Calculated properties

Crystal	Case	Method	Remark	Relative energy of the upright or heaped isomer with respect to the flat-lying isomer [eV]
a 6-atom Mg cluster on α-cristobalite SiO2(101) with 2.4 OSiMe3 and 2.4 OH per nm²	unreacted with the surface	HSE06+D3(BJ)//r2SCAN+rVV10	the same calculation in r2SCAN+rVV10 missed its lab check; may include a change of the surface itself; an atom lies within the surface; rests on an intact structure that is metastable against reacting with the surface; the flat form isn't level	-0.80
Nb4 cluster on Pt(111)	prior to any reaction with the substrate	r2SCAN+rVV10	this method missed its lab check; the program warned about an electronic state	1.29
6-atom Pd cluster on the bare RuO2(110) surface	prior to any reaction with the substrate	r2SCAN+rVV10	this method missed its lab check; the slab's magnetism may be an artefact	-0.31
6-atom Pd cluster on a free-standing MoS2 monolayer with 1/16 of the top-layer S atoms removed	prior to any reaction with the substrate	HSE06+D3(BJ)//r2SCAN+rVV10	the same calculation in r2SCAN+rVV10 missed its lab check; the flat form isn't level	-0.50
a 6-atom Ag cluster on W(110), with half a layer of O in threefold hollows (2×1)	unreacted with the surface	GGA-PBEsol	the same calculation in r2SCAN+rVV10 missed its lab check; a larger cell may hold a lower, longer shape; the flat form isn't level	-0.05
In6 cluster on Ag(111)	prior to any reaction with the substrate	RPBE	the same calculation in r2SCAN+rVV10 missed its lab check; a larger cell may hold a lower, longer shape	0.45
adsorbed titanium cluster of 4 atoms on single-layer MoSe2	prior to any reaction with the substrate	HSE06+D3(BJ)//r2SCAN+rVV10	the same calculation in r2SCAN+rVV10 missed its lab check; rests on an intact structure that is metastable against reacting with the surface; the program warned about an electronic state	0.07
5-atom Re cluster on the bare ZrN(100) surface	prior to any reaction with the substrate	GGA-PBEsol	the same calculation in r2SCAN+rVV10 missed its lab check; the flat form isn't level	-1.32
Al_3 on F-terminated TiN(111), F filling every site of the next N layer	prior to any reaction with the substrate	RPBE	the same calculation in r2SCAN+rVV10 missed its lab check; a lower flat form between the capping groups may have been missed; rests on an intact structure that is metastable against reacting with the surface; the flat form may be barely stable, or a saddle; an idealized termination	-0.13
Zn5 cluster on Co(0001)	prior to any reaction with the substrate	RPBE	the same calculation in r2SCAN+rVV10 missed its lab check; a larger cell may hold a lower, longer shape	0.25
5-atom Re cluster on the bare RuAl(110) surface	prior to any reaction with the substrate	RPBE	the same calculation in r2SCAN+rVV10 missed its lab check	0.04
cluster of 6 Bi atoms on Mo(110) precovered with 0.5 ML of O at threefold sites in a (2×1) pattern	prior to any reaction with the substrate	r2SCAN+rVV10	this method missed its lab check; a larger cell may hold a lower, longer shape; the flat form isn't level	0.47